DFT results

Co3Ge2 (P-6m2) / r2SCAN meta-GGA / permittivity at 633 nm (ε1): 2.4 / permittivity at 633 nm (ε2): 20
PtRh5Te8 (F-43m) / r2SCAN meta-GGA / permittivity at 633 nm (ε1): 3.5 / permittivity at 633 nm (ε2): 21
MoRu2 (C2/m) / r2SCAN meta-GGA / permittivity at 633 nm (ε1): -2.2 / permittivity at 633 nm (ε2): 39
NbV2Ru (Fm-3m) / r2SCAN meta-GGA / permittivity at 633 nm (ε1): -5.9 / permittivity at 633 nm (ε2): 37
Mn2NiSi (F-43m) / r2SCAN meta-GGA / permittivity at 633 nm (ε1): 7.3 / permittivity at 633 nm (ε2): 13
ScMg5Ga6 (Immm) / r2SCAN meta-GGA / permittivity at 633 nm (ε1): -21 / permittivity at 633 nm (ε2): 22
ZrNb3Ga2C2 (P3m1) / r2SCAN meta-GGA / permittivity at 633 nm (ε1): 6.8 / permittivity at 633 nm (ε2): 18
Pd2PtBi6 (P-31m) / r2SCAN+rVV10 / permittivity at 633 nm (ε1): -15 / permittivity at 633 nm (ε2): 25